Calculated properties

| compound | system | functional | remark | result |
|---|---|---|---|---|
| perovskite-phase SrTiO3 with 1 lanthanum and 1 lithium co-substituted for strontium in every 4 formula units | lowest-energy configuration found, relaxed to zero stress, space group Cm | HSE06 on r2SCAN+rVV10 geometries | not checked against measurements | calculated bandgap energy 3.85 eV |
| a-HfO2 slab with 6.7 surface OH per nm² | reaction O-H* + Hf(MeCp)2Me(OMe) → O-Hf(MeCp)2Me* + MeOH (Hf(MeCp)2Me(OMe) = methoxo(methyl)bis(methylcyclopentadienyl)hafnium) at a full inhibitor layer of acetylacetone (enol) (bound by Hacac + OH* → C5H7O2* + H2O; 3.3 per nm²), slab cell with a surface area of 1.19 nm² | optB88-vdW//r2SCAN+rVV10 | not checked against measurements; a higher saddle may lie on the way; a lower path may exist; a spectator ligand has slipped on or left its metal; a surface atom is drawn up, over an unknown barrier; an unconfirmed saddle; one patch of a glass that a learned potential made | ΔE‡ relative to the separated reactants 2.10 eV; transition-state energy relative to the adsorbed state 3.10 eV; ΔE_TS = E_TS(with inhibitor) − E_TS(without inhibitor), best site on each surface 2.86 eV |